Calculated properties

Compound; Space group; Case; Method; Remark; Result
Zr2RhCu3Al2; P3m1; -; PET-OMat-S (machine-learned potential); without LO-TO splitting; highest phonon wavenumber at q = 0 (without LO–TO splitting) 325 cm⁻¹
LiAgGaBO4; I-4; -; SevenNet-l3i5 (machine-learned potential); -; "second-order elastic constant C44 55.42 GPa; Voigt-Reuss-Hill Poisson ratio ν_VRH 0.331; polycrystalline longitudinal sound velocity 5.833 km s⁻¹; aggregate shear-wave velocity VS 2.934 km s⁻¹; θD from elastic constants 446.6 K"
Li2C2N2TeSe; P3m1; -; MGGAC; -; calculated minimum direct band gap 3.877 eV
Pd3P2O8; P-1; -; DFT (PBEsol); -; B0 53 GPa
BaNi₄InO₇; F4̄3m; spins up-up-down-down; DFT (PBEsol); doubtful; magnetic energy difference E − E(FM start) 36.45 meV per Ni atom
MgGeAs₂; I4̄2d; at 0.5 GPa; r2SCAN meta-GGA; -; CBM effective mass 0.11 m_e
MgHCl; P6₃/mmc; +1.5% biaxial strain in the (11-20) plane; DFT (PBEsol); -; CBM effective mass 0.40 m_e
Ru2As2TeSe; P-1; -; HSE06 hybrid DFT; -; cell volume per atom 18.4 Å³ per atom